Computed values

Crystal  Symmetry  Theory  Effective mass of electrons [mₑ]  experiment
CsAlF₄·2H₂O  C2/c  r²SCAN  0.51  -
CsAt2F  P4/mmm  r²SCAN+rVV10  0.31  -
alpha-quartz O₂Si  -  r²SCAN  0.50  O2Si (amorphous): electron mass 0.5 m_e (film, tunnelling effective mass, thermally grown thin oxide, Fowler-Nordheim tunnelling)
MgNa₂PuS₄  P2/m  r²SCAN  14.00  -
C₁₁H₁₂Cl₂  P1̄  r²SCAN+rVV10  2.70  -
Ba₂NiO₆Pt  P3̄m1  r²SCAN+U  2.20  -
Tm2Si2O7  C2/m  r²SCAN  0.51  -
O₈SmTlW₂  C2/c  r²SCAN  1.90  -
C₈H₁₁N₃O₆S  P1̄  r²SCAN+rVV10  5.70  -
RbCmW2O8  C2/c  r²SCAN  4.00  -
CuNbN2  R-3m  r²SCAN  0.36  -
Br₈Ga₂Mg  C2/m  r²SCAN+rVV10  0.51  -
cubic CaF₂  -  r²SCAN  0.57  -
BIN₂Sr₂  P2₁/m  r²SCAN  0.37  -
O3-FeLiO₂  -  r²SCAN+U  2.20  -
Ca3Ti2O7  Pbcn  r²SCAN  1.10  -
H₂LiMnO₈P₂  P2₁2₁2  r²SCAN+U  2.20  -
CoCsLaO₄  P2₁/m  r²SCAN+U  23.00  -
Ba4La2Ti3Nb2O18  R-3m  r²SCAN  2.00  -
Ba₃Cr₄F₂₀Na₂  P2₁/c  r²SCAN+U  24.00  -
Na₂S₄ScTi  P2/m  r²SCAN  1.10  -
Er₂PbS₄  Pnma  r²SCAN  1.70  -
C₁₅H₁₀O₆Zn  P2/c  r²SCAN+rVV10  15.00  -
CuFeAlO4  C2221  r²SCAN+U  14.00  -
CdO₆PbY₂  R3  r²SCAN  0.49  -
Cl₆GeLi₂Sn  R3  r²SCAN+rVV10  1.20  -
AgAl₂NaS₄  I4̄2m  r²SCAN  0.30  -
Ho₃Li₄TbTe₈  R3̄m  r²SCAN+rVV10  0.40  -
NaMgVCl6  P-31c  r²SCAN+U  6.10  -
Cl₈LiMn₂Rb₃  P3̄m1  r²SCAN+U+rVV10  0.73  -
CdO₄TlV  P2₁/m  r²SCAN+rVV10  2.20  -
F₆Fr₂LiSc  Fm3̄m  r²SCAN  24.00  -